DFT results

## Ir2TaTi5 [P-4m2, No. 115], neutral V_Ti defect (site 1 of 2), supercell size: 32 atoms
DFT-r2SCAN results
density of states within about 0.4 eV of the Fermi level: 1.101 states/eV per atom

## LiTlSe2 [I-42d], (110) surface, 6.3 Å film
DFT (LDA) results
remark: doubtful: it includes the strain energy of another functional's geometry
surface energy: 0.5 J/m²

## NiPtFe2(11-20) slab [R-3m, No. 166], slab thickness = 7.8 Å
HSE12s results
remark: doubtful: it includes the strain energy of another functional's geometry
surface energy: 1.3 J/m²

## ZnCuPt2(100) slab [I4/mmm, No. 139], slab thickness = 4.0 Å
SOGGA results
remark: doubtful: it includes the strain energy of another functional's geometry
surface energy: 2.2 J/m²

## mitrofanovite Pt3Te4
DFT (LDA) results
density of states within about 0.4 eV of the Fermi level: 0.347 states/eV per atom

## lutetium scandate(11-20) slab [P63/mmc, No. 194], slab thickness = 5.3 Å
DFT-HSE06 results
calculated band gap: 3.9 eV

## monoclinic tungsten diphosphide, vanadium on the W site, 25% V substitution
DFT-r2SCAN results
lattice constant a: 8.480 Å
lattice constant b: 3.178 Å
lattice constant c: 7.372 Å
mean distance from the doped site to its 11 nearest neighbours: 2.648 Å
change in volume per atom: -1.591 %

## MnVZr2Ge2 [P-4m2, No. 115], Cr_Mn defect, substitution level 1/4
r²SCAN+rVV10 results
remark: doubtful: it includes the strain energy of another functional's geometry
substitution energy: 0.3 eV